DFT results

Formula; Symmetry; System; Method; Remark; Result
YCu2Pb; Fm-3m; -; LDA; without LO-TO splitting; maximum zone-center phonon frequency (no LO-TO splitting) 173 cm-1
La2InFeO6 (lanthanum indium iron oxide); R-3; -; LDA; "not the ground state; doubtful"; hole effective mass (harmonic mean over directions) 1.040 m_e
KSrHf2O6 (potassium strontium hafnium oxide); P4/mmm; -; PBEsol; -; electronic density of states near the Fermi level (within about 0.2 eV) 0.605 states/eV per atom
InAl3N2As2; P3m1; under 20 GPa pressure; PET-MAD-S 1.6 (machine-learned potential); -; atomic volume 15.1 A^3/atom